DFT results

1. stepped Rh(211) with one top-plane Rh atom replaced by Ir: rev-vdW-DF2 height of Ir relative to the top atomic plane of the clean surface -0.03 Å, Δr(Ir) relative to the lattice site 0.03 Å, nearest Ir–Rh separation 2.59 Å, Bader charge of the iridium atom -0.17 e, largest atomic displacement in the host lattice 0.04 Å